{"formula": "β-Si₃N₄", "case": "Sb dopant on a Si site (SbSi), M_tot = 1 μ_B at q = 0, M_tot = 0 μ_B at q = -1, metastable state at q = -1", "xc": "HISS", "remark": "one charge is never the lowest (negative U); such values missed their lab check", "PL band width W(0 K) for electron capture by the 0 state [eV]": 0.56, "photoluminescence linewidth at 0 K for recombination of a valence-band hole with the defect in charge state -1 [eV]": 0.58}
{"formula": "α-quartz SiO2", "sg": "P3221", "case": "Fe on Si's site, net spin 4 μB at charge 0 and 5 μB at charge -1, in a metastable form at charge -1", "xc": "DFT-HSE06", "remark": "such values missed their lab check", "PL band width W(0 K) for electron capture by the 0 state [eV]": 0.65, "photoluminescence linewidth at 0 K for recombination of a valence-band hole with the defect in charge state -1 [eV]": 0.58}
{"formula": "wurtzite AlN", "sg": "P63mc", "case": "Ni on Al's site, net spin 3 μB at charge 0 and 2 μB at charge -1", "xc": "HISS", "remark": "such values missed their lab check", "PL band width W(0 K) for electron capture by the 0 state [eV]": 0.61, "photoluminescence linewidth at 0 K for recombination of a valence-band hole with the defect in charge state -1 [eV]": 0.58}
{"formula": "alpha-Al₂O₃", "sg": "R3̄c", "case": "Fe dopant on an Al site (FeAl), spin-polarized, total moment 5 μB at charge state 0 and 4 μB at charge state -1", "xc": "DD-r²SCAN", "remark": "such values missed their lab check", "PL band width W(0 K) for electron capture by the 0 state [eV]": 0.75, "photoluminescence linewidth at 0 K for recombination of a valence-band hole with the defect in charge state -1 [eV]": 0.75}
{"formula": "monoclinic Ga₂O₃", "case": "Ga-site vacancy (VGa), 4-fold O-coordinated Ga site, mean distance 1.84 Å, total magnetic moment 2 μB for q = +1 and 1 μB for q = 0", "xc": "HISS", "remark": "the same atoms are lower as another defect; one charge is never the lowest (negative U); the host also self-traps holes; such values missed their lab check", "photoluminescence linewidth at 0 K for recombination of a valence-band hole with the defect in charge state 0 [eV]": 0.56}
{"formula": "diamond cubic Si", "sg": "Fd-3m", "case": "Se on Si's site next to interstitial O, net spin 0 μB at charge +2 and 1 μB at charge +1", "xc": "DD-r²SCAN", "remark": "such values missed their lab check", "PL band width W(0 K) for electron capture by the +2 state [eV]": 0.08, "photoluminescence linewidth at 0 K for recombination of a valence-band hole with the defect in charge state +1 [eV]": 0.09}
{"formula": "m-ZrO₂", "case": "Re dopant on a Zr site (ReZr), spin-polarized, total moment 0 μB at charge state +3 and 1 μB at charge state +2", "xc": "DD-r²SCAN", "remark": "such values missed their lab check", "PL band width W(0 K) for electron capture by the +3 state [eV]": 0.56}
{"formula": "m-HfO₂", "case": "Zr–H defect pair (Zr_Hf–Hᵢ), spin-polarized, total moment 0 μB at charge state +1 and 1 μB at charge state 0", "xc": "DFT-r2SCAN", "remark": "one charge is never the lowest (negative U); the host also self-traps holes; such values missed their lab check", "photoluminescence linewidth at 0 K for recombination of a valence-band hole with the defect in charge state 0 [eV]": 0.52}
{"formula": "4H-SiC", "sg": "P63mc", "case": "Tc on Si's site, on the quasi-cubic site of Si, net spin 2 μB at charge +1 and 1 μB at charge 0", "xc": "DFT-r2SCAN", "remark": "such values missed their lab check", "PL band width W(0 K) for electron capture by the +1 state [eV]": 0.30, "photoluminescence linewidth at 0 K for recombination of a valence-band hole with the defect in charge state 0 [eV]": 0.32}
{"formula": "hexagonal La₂O₃", "sg": "P3̄m1", "case": "H interstitial defect (Hᵢ), M_tot = 1 μ_B at q = 0, M_tot = 0 μ_B at q = -1, metastable state at q = 0", "xc": "DFT-HSE06", "remark": "one charge is never the lowest (negative U); such values missed their lab check", "PL band width W(0 K) for electron capture by the 0 state [eV]": 0.51}
{"formula": "hexagonal GaN", "case": "Mo interstitial defect (Moᵢ), M_tot = 0 μ_B at q = +4, M_tot = 1 μ_B at q = +3, metastable state at q = +3", "xc": "DFT-r2SCAN", "remark": "a lower electronic state was found; such values missed their lab check", "PL band width W(0 K) for electron capture by the +4 state [eV]": 0.40}
{"formula": "zinc-blende InP", "sg": "F-43m", "case": "Au on In's site, net spin 2 μB at charge 0 and 1 μB at charge -1", "xc": "DFT-r2SCAN", "remark": "the spin is unsure; such values missed their lab check", "PL band width W(0 K) for electron capture by the 0 state [eV]": 0.10, "photoluminescence linewidth at 0 K for recombination of a valence-band hole with the defect in charge state -1 [eV]": 0.10}